{"compound": "TaSi2", "space_group": "P6222", "system": "native Ta interstitial, near-⟨1-22⟩ Ta-Si split interstitial on the Si site", "method": "RPBE + dilute-defect thermodynamics", "remark": "not checked against measurements", "apparent defect formation energy at 300 °C, stoichiometric composition [eV]": 6.61, "E_f^eff (300 °C, 0.2 at.% excess Si) [eV]": 8.38, "E_f^eff (300 °C, 0.2 at.% excess Ta) [eV]": 4.55}
{"compound": "gaseous GaAsC12H28 in the saturated vapor over solid Ga2(C8H18As)2(Et)4 (C8H18As has SMILES CC(C)(C)[As-]C(C)(C)C)", "system": "molecular crystal, sp. gr. P2/c, Z(primitive) = 2, assumed isotypic with the In analogue", "method": "rev-vdW-DF2", "remark": "this method missed its lab check on differences between like compounds; melting and decomposition are ignored; this method overstates metal-organics' vapor pressures, on average over tenfold; this functional's sublimation energies depend on the pseudopotentials", "amount fraction at the temperature at which the equilibrium vapour pressure is 1 Torr": 0.40}
{"compound": "polar orthorhombic (Pca21) Hf0.5Zr0.5O2 with Y on 18.8% of the cation sites and compensating vacancies on 4.69% of the O sites", "system": "stress-free, one quasi-random Hf13Zr13Y6O61 cell, single domain, axis 1 the long one and 3 along the polarization as counted from fluorite", "method": "DFT (PBEsol)", "remark": "not checked against measurements; the polar phase is strongly distorted; a more distorted form of the stress-free polar phase is lower", "elastic stiffness constant C44 [GPa]": 66, "elastic stiffness constant C55 [GPa]": 61, "elastic stiffness constant C66 [GPa]": 83}
{"compound": "aqueous half-reaction [VCl(H2O)5]²⁺ + e⁻ ⇌ [VCl(H2O)5]⁺", "method": "ωB97M-V/SMD//B3LYP-D4 with 12 explicit outer waters", "remark": "the method's mean absolute error on like measurements is 0.19 V", "standard reduction potential on the SHE scale [V]": -0.07}
{"compound": "gas-phase reaction TiCl3 → TiCl2 + Cl", "method": "PBE0-D3(BJ)", "enthalpy of bond dissociation at 298 K [kJ/mol]": 433.9, "entropy of reaction at 298 K and 1 bar [J/(mol K)]": 133}
{"compound": "thermal ALD of TiSi2 on Si-terminated C54-TiSi2(111) from TiCpCl3, then SiH3N(CH3)2", "system": "doses: 10 Pa for 2 s then 100 Pa for 10 s, with 5 s purges", "method": "a mean-field microkinetic model on optB88-vdW//rev-vdW-DF2 (worse than guessing on published processes)", "remark": "this model missed its lab check; the model has no sink for the precursor's carbon, so any that stays limits growth; saturation is unsure, as dense layers rebuild the surface; no growth of TiSi2, with solid SiC favoured; that may be false, as this functional puts deposition too far uphill", "net Si atom uptake per ALD cycle at 100 °C [atoms/nm²]": 0.00, "net Ti atom uptake per ALD cycle at 100 °C [atoms/nm²]": 0.00, "net Si atom uptake per ALD cycle at 200 °C [atoms/nm²]": 0.00, "net Ti atom uptake per ALD cycle at 200 °C [atoms/nm²]": 0.00, "net Si atom uptake per ALD cycle at 300 °C [atoms/nm²]": 0.00, "net Ti atom uptake per ALD cycle at 300 °C [atoms/nm²]": 0.00}
{"compound": "oxygen vacancy (V_O) close to the interface between amorphous ZrO2 and amorphous Al2O3", "system": "0.1 Å into the amorphous Al2O3 from interface 1, total charge +1, reaction: H in the O vacancy → the vacancy + H on a nearby anion", "method": "HSE06 + transition-state theory with a kT/h prefactor", "remark": "one path at one site in one model; an end point may not be fully relaxed; not checked against measurements", "log10 k_−1 (k_−1 in s⁻¹, reverse step, ZPE-corrected) at 125 °C": 6.7, "log10 k_−1 (k_−1 in s⁻¹, reverse step, ZPE-corrected) at 400 °C": 9.5}
{"compound": "O-atom loss on electron ionization of gaseous RuO(OH)2 (products: Ru(OH)2⁺ + O + 2 e⁻)", "method": "r2SCAN-D4//ωB97X-D3(BJ)", "remark": "not checked against measurements; a ground state's spin is unsure", "Eth (thermochemical, 0 K) [eV]": 13.58}